Calculated properties

MgInAlTe₄ [I-4, tetragonal], Cd substitutional on In, 1 out of 5; LDA (remark: doubtful: it includes the strain energy of another functional's geometry); energy of substitution 0.72 eV
KNaMg₂Bi₂ [P4mm, tetragonal], Ge substitutional on Bi (site 1 of 2), 1 out of 8; MACE-MPA-0 (machine-learned potential); energy of substitution 0.88 eV
MgZr₃O [Pm-3m, cubic], N substitutional on O, 1 out of 8; r2SCAN+rVV10 (remark: doubtful: it includes the strain energy of another functional's geometry); energy of substitution 1.38 eV
In₅AlP₃Sb₃ [Cm, monoclinic], Sn substitutional on Sb (next to 4 In), 1 out of 9; HSE06 (remark: doubtful: it includes the strain energy of another functional's geometry); energy of substitution 1.22 eV
Mg₂Sn₂PAs₃ [C2, monoclinic], N substitutional on P, 1 out of 4; LDA (remark: doubtful: it includes the strain energy of another functional's geometry); energy of substitution 0.17 eV
TaTi₅C₄Si₂ [P-3m1, trigonal], W substitutional on Ti (site 1 of 3), 1 out of 20; PBEsol; energy of substitution 1.15 eV
Pb4S2SeTe [R-3m], Bi substituting for Pb (next to 3 S and 3 Se), 1 in 16; OFR2 (remark: doubtful: it includes the strain energy of another functional's geometry); energy of substitution 1.10 eV
Zr₅BN₄ [I4/m, tetragonal], Hf substitutional on Zr (next to 1 B and 5 N), 1 out of 15; PET-MAD-S 1.6 (machine-learned potential); energy of substitution 0.00 eV
Rb₃WO₃F₃ [R3, rhombohedral], As substitutional on O, 1 out of 9; r²SCAN; energy of substitution 5.51 eV
CaCuF₅ [C2/c, monoclinic], Sc substitutional on Ca, 1 out of 4; r2SCAN+D3(BJ)-ATM (remark: not the ground state; doubtful: it includes the strain energy of another functional's geometry); energy of substitution -3.42 eV
Fe11Si5 [Pm-3m], Pt substituting for Fe (next to 3 Fe and 5 Si), 1 in 22; PBEsol; energy of substitution 0.39 eV
Cu₂HgSnSe₂Te₂ [C2, monoclinic], Bi substitutional on Se, 1 out of 8; HSE06 (remark: doubtful: it includes the strain energy of another functional's geometry); energy of substitution 1.65 eV